First-principles data

Crystal; Space group; System; Theory; Remark; Highest zone-center phonon [cm-1]
hexagonal Ta3MoCo3Al; P-6m2; -; PET-OMat-S (machine-learned potential); without LO-TO splitting; 322
tetragonal Li2YSbS4; I-4m2; -; GGA-PBEsol; without LO-TO splitting; 284
Mg2ZrRu4Ge; P4/mmm; -; HSE06; without LO-TO splitting; 353
Sc4Si5Ge3; Cm; -; GGA-PBEsol; without LO-TO splitting; 387
trigonal Pb2As2S3Po2; P-3m1; -; r2SCAN+rVV10; without LO-TO splitting; 246
orthorhombic MgZr3O; Cmcm; -; PET-MAD-S 1.6 (machine-learned potential); without LO-TO splitting; 437
Pt2Ni2GeSi3; Pm; -; MACE-MPA-0 (machine-learned potential); without LO-TO splitting; 368
tetragonal La2Zn5Sn3; P-4m2; -; HSE06; without LO-TO splitting; 204
C6H15N3O7; P21; at 1.5 GPa; rVV10; without LO-TO splitting; 3324
Pd8Sn3; C2/m; -; SevenNet-0 (machine-learned potential); "doubtful: it relaxed to a cell whose proportions differ from the given one's by over 8%; without LO-TO splitting"; 161
CsRhSe2; R-3m; -; LDA; without LO-TO splitting; 238
monoclinic C2H5N7O4; P21/c; at 1.5 GPa; r2SCAN+D3(BJ); without LO-TO splitting; 3424
rhombohedral LaTlS2; R-3m; -; GGA-PBEsol; without LO-TO splitting; 237
cubic ordered SrTe0.75S0.25; Pm-3m; uniaxially strained by +2% along [001], zero transverse strain; GGA-PBEsol; without LO-TO splitting; 148
tetragonal Sr3V2Se7; I4/mmm; -; PET-OMat-S (machine-learned potential); without LO-TO splitting; 241
tetragonal SrAu4Bi4; I4/m; -; r²SCAN; without LO-TO splitting; 143
orthorhombic Ti2RhAl3; Cmmm; -; MACE-MPA-0 (machine-learned potential); without LO-TO splitting; 315
trigonal Ge2SnSSe2; P-3m1; -; PET-MAD-S 1.6 (machine-learned potential); without LO-TO splitting; 201
tetragonal AuInS2; I-42d; -; PET-OMat-S (machine-learned potential); without LO-TO splitting; 290
hexagonal BaYSi4; P6/mmm; -; PET-OMat-S (machine-learned potential); without LO-TO splitting; 401
SrCdTi2N4; P4mm; -; GGA-PBEsol; without LO-TO splitting; 814
CaIr2Pb7; I4/mmm; -; HSE06; without LO-TO splitting; 154
rhombohedral AgSmSe2; R-3m; -; PET-OMat-S (machine-learned potential); without LO-TO splitting; 156
hexagonal YCuPb; P63/mmc; -; SevenNet-0 (machine-learned potential); without LO-TO splitting; 156
rhombohedral Ca2SbTaO6; R-3; at 6 GPa; GGA-PBEsol; without LO-TO splitting; 760
Ta4SnC2S; P-6m2; -; PET-MAD-S 1.6 (machine-learned potential); without LO-TO splitting; 614
orthorhombic Cd2LaNi; Cmcm; -; PET-OMat-S (machine-learned potential); without LO-TO splitting; 158
orthorhombic HfIrAg; Cmcm; -; HSE06; without LO-TO splitting; 243
Tl2PdO2; Immm; -; MACE-MPA-0 (machine-learned potential); without LO-TO splitting; 376
orthorhombic MgScPt4Ga2; Amm2; -; PET-OMAD-S (machine-learned potential); without LO-TO splitting; 285
tetragonal Sc5Ag4Zn; P4/mmm; -; PET-OMAD-S (machine-learned potential); without LO-TO splitting; 214
monoclinic Co2CuSn4; C2/m; -; PET-OMat-S (machine-learned potential); without LO-TO splitting; 228